Calculated properties

Task: estimate the PBEsol result for the barium iridium palladium oxide Ba$_2$IrPdO$_6$ [Fm$\bar{3}$m, no. 225] (fixed Ba$_2$IrNiO$_6$ cell) (remark: doubtful: the cells may be in different spin or electronic states, so their differences needn't come from the stated change).
Answer: bulk modulus B 185 GPa

Task: estimate the r2SCAN result for the lithium hafnium cobalt germanide LiHfCoGe [F$\bar{4}$3m, no. 216].
Answer: bulk modulus B 151 GPa

Q: What does PBEsol give for Cd2GaBiO6 [R3]?
A: The bulk modulus B is 145 GPa.

Q: What does PBEsol give for Rb2NaFeBr6 [Fm-3m] (on the lattice of Cs2NaFeBr6)?
A: The bulk modulus B is 17 GPa.

Q: What does SevenNet-0 (machine-learned potential) give for the thallium niobium fluoride TlNbF$_8$ [Amm2, no. 38]?
A: The bulk modulus B is 32 GPa.

Q: What does r2SCAN give for the cadmium mercury telluride CdHg$_3$Te$_4$ [I$\bar{4}$2m, no. 121]?
A: The bulk modulus B is 40 GPa.

Task: estimate the MACE-MPA-0 (machine-learned potential) result for the Rh-Li compound Rh$_3$Li$_2$ [R$\bar{3}$m, no. 166].
Answer: bulk modulus B 93 GPa

Task: estimate the SevenNet-0 (machine-learned potential) result for Sn$_3$WS$_5$Se$_3$ [Cm, no. 8].
Answer: bulk modulus B 27 GPa

Q: What does PBEsol give for magnesium sulphide (MgS) [P6$_3$mc, no. 186] (initially P63mc)?
A: The bulk modulus B is 58 GPa.
Measurements on MgS (Fm-3m) find a bulk modulus of 78.9 GPa.

Q: What does PBEsol give for the thallium bismuth antimonide Tl$_4$Bi$_3$Sb [I4/mmm, no. 139]?
A: The bulk modulus B is 45 GPa.

Task: estimate the PET-OMat-S (machine-learned potential) result for the Hf-Zr-Co-Zn compound HfZrCo$_2$Zn$_2$ [Amm2, no. 38].
Answer: bulk modulus B 138 GPa

Q: What does PET-OMat-S (machine-learned potential) give for Co2Nb3Ge4 [C2/m]?
A: The bulk modulus B is 163 GPa.